SevenNet-0 (machine-learned potential) predicts that a freestanding sheet of ordered In0.75Ga0.25S (under an in-plane biaxial strain of -0.5%) has an energy relative to the unstrained cell of 0.412 meV/atom and a mean in-plane stress, positive in tension of -0.417 N/m. PET-OMat-S (machine-learned potential) predicts that a freestanding sheet of CrFeBr6 (under an in-plane biaxial strain of +0.8%) (remark: not the ground state) has an energy relative to the unstrained cell of 9.107 meV/atom and a mean in-plane stress, positive in tension of -0.412 N/m. MACE-MPA-0 (machine-learned potential) predicts that rhombohedral ordered AlP0.5As0.5 [R-3m, rhombohedral] (+2% isotropic strain within the (0001) plane) has an energy relative to the unstrained cell of 6.306 meV/atom and a mean in-plane stress, positive in tension of 2.894 GPa. MACE-MPA-0 (machine-learned potential) predicts that orthorhombic Mn2Fe2PdNi3 [Pmmm, orthorhombic] (+1.5% strain along [010], no Poisson relaxation) has an energy relative to the unstrained cell of 1.562 meV/atom and a uniaxial stress, positive in tension of 2.670 GPa. DFT-LDA gives fluoroperovskite CsCaF3 (+2% (001) biaxial strain, out-of-plane dimension fixed) an energy relative to the unstrained cell of 6.510 meV/atom and a mean in-plane stress, positive in tension of 2.835 GPa. GGA-PBE predicts that AlBN2 [R3m] (+0.5% biaxial strain in the (0001) plane) has an energy relative to the unstrained cell of 0.654 meV/atom and a mean in-plane stress, positive in tension of 2.725 GPa. PBE+D3 predicts that rhombohedral CsICl2 [R-3m, rhombohedral] (+4.5% shear, axes [0001] and [1-100]) has an energy relative to the unstrained cell of 1.492 meV/atom and a shear stress of 0.279 GPa. GGA-PBEsol predicts that rutile (TiO2) ([001] axis strained uniaxially by +2%) has an energy relative to the unstrained cell of 4.734 meV/atom and a uniaxial stress, positive in tension of 7.276 GPa. GGA-PBEsol gives cubic BaSrTiZrO6 [F-43m, cubic] (-0.8% isotropic strain within the (001) plane) an energy relative to the unstrained cell of 2.085 meV/atom and a mean in-plane stress, positive in tension of -3.099 GPa. PET-OMat-S+D3(BJ) (machine-learned potential) predicts that Na2HCl [R-3m] (+1% biaxial strain in the (10-10) plane, other dimensions held) has an energy relative to the unstrained cell of 0.649 meV/atom and a mean in-plane stress, positive in tension of 0.559 GPa. SevenNet-0 (machine-learned potential) gives VTa2NbO8 [Cmm2] (-1% biaxial strain in the (001) plane) an energy relative to the unstrained cell of 1.907 meV/atom and a mean in-plane stress, positive in tension of -2.553 GPa. GGA-PBEsol predicts that monoclinic HfGeTi2O8 [P2, monoclinic] (+1.2% isotropic strain within the (001) plane) has an energy relative to the unstrained cell of 2.900 meV/atom and a mean in-plane stress, positive in tension of 3.443 GPa.